Calculated properties

trigonal Al3Ni2 in P-3m1, No. 164, Co(Al), the 2d Al site by DFT-PBEsol (remark: not checked against measurements) => formation energy relative to the most stable Co site in the extreme Ni-rich limit, where a native defect has zero formation energy 2.00 eV, formation energy relative to the most stable Co site in the extreme Al-rich limit, where a native defect has zero formation energy 3.38 eV, formation energy relative to the most stable Co site, at the midpoint of the chemical potential range 2.61 eV
amorphous phase of In-Ga-Zn-O with 10:1:1 cation stoichiometry, Ga atom (with a share of the trapped electrons; neighbours O at 1.84, 1.85 and 1.94 Å; nearest metal In at 2.81 Å; 2.66 Å from the defect) at interstitial H (charge -1; as a hydroxyl; nearest metals In at 2.6 Å, Ga at 2.7 Å, In at 2.7 Å, In at 2.7 Å and In at 2.8 Å) by DFT-r2SCAN (remark: a learned potential made the glass; it may ionize in a larger cell; metals trap two of the electrons, and in HSE06 such forms are almost never as stable as charge +1) => defect-induced increase in the s-electron population of the atom's sphere 0.13
rutile polymorph of TiO2, (111) film strained 25% of the way to the lattice of SnO2, space group C2 by r²SCAN+rVV10 (remark: not checked against measurements; its symmetry isn't settled) => calculated bandgap energy 2.22 eV
cyclo[C(CH2CH3)(O)CHCHCHCH] adsorbed on Rh(211) by r²SCAN+rVV10//rev-vdW-DF2 (remark: the same calculation in rev-vdW-DF2 missed its lab check; the slab's lower magnetic state isn't used) => energy of formation from CH4(g), H2O(g) and H2(g) 6.08 eV
InGaZnO4 in the amorphous phase, O atom (of those within 4 Å) whose 1s level changes most at an O vacancy (charge 0) by LAK with a full core hole on r²SCAN geometries (remark: such values missed their lab check; a learned potential made the glass; some sites may ionize in a larger cell; some sites include a lasting rearrangement of the glass) => normalized first moment of the O K-edge XAS (528 to 548 eV, 1 eV broadening, aligned to the measured ZnO peak), averaged across the 3 sites with bonds to 2 Ga and 1 Zn 538.70 eV, normalized first moment of the O K-edge XAS (528 to 548 eV, 1 eV broadening, aligned to the measured ZnO peak), averaged across the 6 sites with bonds to 1 Ga and 2 Zn 538.59 eV, normalized first moment of the O K-edge XAS (528 to 548 eV, 1 eV broadening, aligned to the measured ZnO peak), averaged across the 6 sites with bonds to 2 In and 1 Ga 538.55 eV, O K-edge NEXAFS centroid position (528 to 548 eV, broadened by 1 eV, energy axis calibrated on the experimental ZnO peak, mean of the 8 absorbing sites with a first coordination shell of 2 In, 1 Ga and 1 Zn) 538.51 eV, normalized first moment of the O K-edge XAS (528 to 548 eV, 1 eV broadening, aligned to the measured ZnO peak), averaged across the 3 sites with bonds to 2 In and 2 Zn 538.60 eV, normalized first moment of the O K-edge XAS (528 to 548 eV, 1 eV broadening, aligned to the measured ZnO peak), averaged across the 3 sites with bonds to 3 In and 1 Ga 538.36 eV
CsCl-type RhMg in Pm-3m, No. 221, (111) top surface, current in that plane and perpendicular to [10-1], single crystal with fully diffuse surfaces by r²SCAN + a Boltzmann size-effect model (remark: not checked against measurements; its bulk resistivity comes from a calculation that missed its lab check) => ρ_film (5 nm, 295 K) 12.5 μΩ cm, ρ_film (10 nm, 295 K) 8.53 μΩ cm, ρ_film (20 nm, 295 K) 6.34 μΩ cm
amorphous In-Ga oxide (In:Ga = 3:1), O atom (neighbours In at 2.09 Å (which has 6 O), In at 2.09 Å (6 O), In at 2.19 Å (6 O); 2.58 Å from the defect) at interstitial H (charge -1; as H on metal; nearest metals Ga at 1.5 Å, In at 2.3 Å, In at 2.5 Å, In at 3.3 Å and Ga at 3.4 Å) by LAK on r²SCAN geometries (remark: such values missed their lab check; a learned potential made the glass; usually not the lowest form at this charge; includes a lasting rearrangement of the glass) => ¹⁷O quadrupolar coupling constant C_Q 3.53 MHz, electric-field-gradient (EFG) asymmetry η 0.18
pristine (001) facet of monoclinic-phase WO3, ordered monolayer of the thiol C12H26S (R-SH → RS* + H*, R = dodecyl, H* on a surface anion), 1.84 molecules per nm², 1 per cell by rev-vdW-DF2 (remark: protons moved, so the layer isn't quite the equation's product) => no. of gauche bonds in tails 0 per cell, mean molecule–substrate bond count 1 per molecule, adsorbate–surface S–W bond length 2.81 Å
amorphous In-Ga-Zn oxide (In:Ga:Zn = 3:1:1), O atom (bonded to 2 In, 1 Ga and 1 Zn; 3.13 Å from the defect) at an O vacancy holding one H (charge +1; as H on metal; the missing O was bonded to 2 In and 1 Zn; nearest metals In at 1.8 Å, Zn at 1.9 Å, In at 2.1 Å, In at 3.3 Å and Zn at 3.4 Å) by LAK on r²SCAN geometries (remark: such values missed their lab check; a learned potential made the glass; includes a lasting rearrangement of the glass) => ¹⁷O quadrupolar coupling constant C_Q -2.30 MHz
Ru(0001) (clean surface), reaction HfCl4 → HfCl3* + Cl* at a full inhibitor layer of hexafluoroacetylacetone (enol) (bound by Hhfac → C5HO2F6* + ½ H2; 2.5 per nm²), less one molecule per cell,, 1.57 nm² cell, gas at 10 Pa by transition-state theory on rev-vdW-DF2//r²SCAN+rVV10 (remark: not checked against measurements; with estimated vibrations) => Arrhenius activation energy of the surface reaction starting from the adsorbed state at 250 °C 0.42 eV, log10(k/s⁻¹) from the adsorbed state at 250 °C 9.0, log10(k_rev/s⁻¹) at 250 °C 9.4, log10 of the site-normalised forward rate (s⁻¹) at 250 °C, reverse step neglected 4.1
Si0.5Ge0.5(100)(2×1) at 1 ML H coverage (one H on each dimer atom), reaction Ge-H* + SiMe3(NMe2) → Ge-SiMe3* + HNMe2 (SiMe3(NMe2) = (dimethylamino)trimethylsilane), 1.22 nm² cell, gas at 10 Pa by transition-state theory on ωB97M-V//r²SCAN+rVV10 (remark: not checked against measurements; one random arrangement of the alloy) => log10 k_des (k_des in s⁻¹) for the gaseous product at 250 °C 13.0
WO2I2* on Si-terminated t-WSi2(112) by detailed balance with unit sticking on r²SCAN+rVV10//rev-vdW-DF2 (remark: the same calculation in rev-vdW-DF2 missed its lab check on binding energies; the surface itself rearranges; some starts fell apart, so it may be short-lived) => log10 of the desorption rate constant in s⁻¹ at 200 °C -17.8, log10 of the desorption rate constant in s⁻¹ at 300 °C -11.5, log10 of the desorption rate constant in s⁻¹ at 400 °C -7.1
alpha-Al2O3 in R-3c, N on O's site next to N on O's site, charge +2, spin 1, about C1 symmetry, nucleus: Al with 5 O at 1.84 to 1.97 Å and 1 N at 2.05 Å, 2.05 Å from the atom with the most spin by DFT-HSE06 (remark: the isotropic part lacks core polarization) => ²⁷Al isotropic hyperfine coupling constant 20.9 MHz, axial hyperfine coupling constant b of ²⁷Al with A∥ = a + 2b 3.77 MHz
wurtzite CoO(0001) with 5.7 bridging OH per nm² (a model of cobalt's native oxide), reaction Ru(EtCp)2 → C14H17Ru* + H* (by C-H scission; Ru(EtCp)2 = bis(ethylcyclopentadienyl)ruthenium) at a full inhibitor layer of aniline (bound by aniline + OH* → C6H6N* + H2O; 3.6 per nm²), 1.40 nm² cell, gas at 10 Pa by transition-state theory on optB88-vdW//r²SCAN+rVV10 (remark: not checked against measurements; an unconfirmed saddle; other bonds change too; this method nearly closes the oxide's gap; with estimated vibrations) => log10(k_rev/s⁻¹) at 250 °C 7.6
cubic TiSrO3, H(O) by DD-RSH-CAM (remark: this method missed its lab check on levels) => luminescence band width at 300 K for capture of a hole by the defect with charge 0 0.63 eV
atomic N adsorbed on Si/Ti-terminated C54-TiSi2(131) (axes a < b < c) by rev-vdW-DF2 => Bader net charge Q_ads -1.74 e, work function change upon adsorption at one adsorbate per 1.11 nm² 0.14 eV, highest adsorbate normal-mode frequency (harmonic approximation) 620 cm-1
unsupported ultrathin film of rutile-phase TiO2 (P42/mnm) consisting of 6 cation planes parallel to (101), bare by r²SCAN+rVV10 (remark: not checked against measurements) => effective CN in cation plane 1, numbered from the surface inward and averaged over both faces 4.3, effective CN in cation plane 2, numbered from the surface inward and averaged over both faces 5.8, effective CN in cation plane 3, numbered from the surface inward and averaged over both faces 5.9
rutile TiO2 with 4 Ti replaced by Ga and 4 by Ta in a supercell of 8 formula units, lowest arrangement found, stress-free, space group P-421m, the ideal rutile cell's axes a ≤ b by PBEsol on r²SCAN+rVV10 geometries (remark: not checked against measurements) => a-axis Born effective charge averaged over the Ga atoms 3.37 e, mean Born charge of gallium in the b direction 3.37 e, Born effective charge along c averaged over all Ga ions 4.30 e, a-axis Born effective charge averaged over the Ta atoms 7.06 e, mean Born charge of tantalum in the b direction 7.06 e, Born effective charge along c averaged over all Ta ions 6.92 e
the reaction TaF5(g) + 5/2 [AlH(CH3)2]2(g) → Ta(s) + 1/2 Al(CH3)3(g) + 4 Al(CH3)2F(g) + 1/2 Al(CH3)F2(g) + 5/2 H2(g) by RPBE//rev-vdW-DF2 (remark: this method missed its lab check, putting depositions too far uphill) => electronic energy of reaction -0.15 eV, thermodynamic driving force as ΔG of reaction at 200 °C, each gas at 1 bar -3.26 eV, thermodynamic driving force as ΔG of reaction at 300 °C, each gas at 1 bar -3.86 eV, thermodynamic driving force as ΔG of reaction at 400 °C, each gas at 1 bar -4.47 eV
two-atom system of uncharged P and I in free space, lowest electronic state found, head-on collision, by centre-of-mass energy by scalar-relativistic Hartree-Fock (remark: not checked against measurements) => closest-approach distance at 1000 eV 0.575 Å, closest-approach distance at 3000 eV 0.385 Å
gaseous GaH2(OH2), name: aquadihydridogallium by ωB97X-D3(BJ) => zero point energy (ZPE) 0.990 eV, harmonic frequency of the softest vibrational mode 127 cm-1, highest normal-mode frequency (harmonic) 3921 cm-1
dicobalt hexacarbonyl tert-butylacetylene adsorbed on bare Ir(111), coverage 0.63 per nm², reacted: split into Co2C10H9O4 (on Ir), 2 × CO (on Ir) and H (on Ir), 1 C-H and 2 Co-C bonds opened by vdW-DF2 (remark: the same calculation in r2SCAN+rVV10 missed its lab check; other products may be lower) => adsorption energy with surface reaction, referenced to the gas-phase molecule (exothermic negative) -3.51 eV
reaction MoCp2Cl2* + Zn* → MoCp2Cl* + ZnCl* on Mo(110) by RPBE//rev-vdW-DF2 (remark: this method puts whole depositions too far uphill) => reaction energy for separately adsorbed reactants and products -2.03 eV
post-reaction complex of the ligand exchange GeCl4 + AlH(CH3)2 → GeHCl3 + Al(CH3)2Cl in the gas phase, singlet by r²SCAN-D4//ωB97X-D3(BJ) (remark: not checked against measurements) => enthalpy relative to the separated reactants at 298 K -147.8 kJ mol⁻¹